First-principles data

r2SCAN+rVV10 with HSE06 band edges predicts that a Ca3PN(100)/BaGeF6(11-20) stack has a barrier height for holes going from Ca3PN to BaGeF6 of 7.80 eV and a barrier height for electrons going from BaGeF6 to Ca3PN of 0.864 eV. HSE06 + spin-orbit coupling predicts that In0.125Al0.125Ga0.75As0.625P0.375/In0.1875Al0.375Ga0.4375As on Al0.375Ga0.625As(001) has a barrier height for electrons going from In0.125Al0.125Ga0.75As0.625P0.375 to In0.1875Al0.375Ga0.4375As of -0.0147 eV, a barrier height for holes going from In0.125Al0.125Ga0.75As0.625P0.375 to In0.1875Al0.375Ga0.4375As of -0.0651 eV, a computed band gap of In0.125Al0.125Ga0.75As0.625P0.375 of 1.68 eV and a computed band gap of In0.1875Al0.375Ga0.4375As of 1.60 eV. r2SCAN+rVV10 with HSE06 band edges gives the AlF3(10−10) (rhombohedral trifluoride structure)–TiAl(101) interface an E_c − E_F at the interface of 2.95 eV. r2SCAN with hybrid band edges predicts that a GaN channel with an Al0.5La0.5O0.91N0.39 dielectric (remark: a learned potential made the glass; this method failed a lab check: barrier for electrons) has a barrier height for electrons going from GaN to Al0.5La0.5O0.91N0.39 of 1.50 eV. r2SCAN+rVV10 predicts that P2/c InTaO4(010) on I-42d CuInSe2(101) has a work of separation of 0.674 J/m2, a shortest interatomic distance across the interface of 2.14 angstrom and an interface dipole barrier of -0.402 eV. HSE06 with r2SCAN's spin-orbit shift gives the 2D heterostructure MoxW1−xTe2 (x = 0.5)/HfSe2 a computed band gap of HfSe2 of 1.13 eV and a computed band gap of Mo0.5W0.5Te2 of 1.29 eV. r2SCAN+rVV10 gives Fm-3m DyH2(110) on P63mc GaN(11-20), fit 3 a shortest interatomic distance across the interface of 1.71 angstrom and an interface dipole barrier of -2.38 eV. r²SCAN predicts that a (10-1) slab of Y5ZrN6 (yttrium zirconium nitride) in C2/m has a surface energy per unit area of 1.21 J/m2. r2SCAN+rVV10 with HSE06 band edges predicts that a P(010)/CuGaSe2(110) stack has a barrier height for holes going from P to CuGaSe2 of 1.06 eV and a barrier height for electrons going from CuGaSe2 to P of 0.0913 eV. r2SCAN+rVV10 gives Nb3Au(111)/AgCu2PS4(010) a shortest interatomic distance across the interface of 2.39 angstrom and an interface dipole barrier of -1.25 eV. r2SCAN+rVV10 gives Ta(100)/CaS(100), coincidence cell 2 a shortest interatomic distance across the interface of 2.59 angstrom and an interface dipole barrier of 2.13 eV. r2SCAN+rVV10 predicts that FeAl6(111)/OsSi(110) (remark: this method failed a lab check: work of separation) has a work of separation of 3.28 J/m2.